| formula | space group | case | method | remark | energy of substitution [eV] |
|---|---|---|---|---|---|
| Ca6AuZn5 | C2/m, No. 12 | In-on-Zn substitution (next to 8 Ca), on 1 of 15 sublattice sites | HSE06 | doubtful: it includes the strain energy of another functional's geometry | -0.69 |